Computed values

- a-InGaZnO₄ (cooling rate 270 K/ps), Ga atom (bonded to 4 O at 1.80 to 1.91 Å), defect-free, melt-quenched sample 4: DFT (r2SCAN) (remark: such values missed their lab check; a learned potential made the glass) ⁷¹Ga QCC (C_Q) 21.4 MHz, η (EFG) 0.60